Computed values

Calculations on Pt$_2$In$_3$Ga (space group P$\bar{4}$m2, #115) (+1% uniaxial strain along [100]) with DFT-PBE yield a volume of 22 Å³/atom.
With DFT-PBE, we obtain for Lu$_4$Ti$_3$O$_{12}$ (space group R$\bar{3}$, #148) a lowest optical phonon at the zone centre (negative if imaginary) of 45.45 cm⁻¹.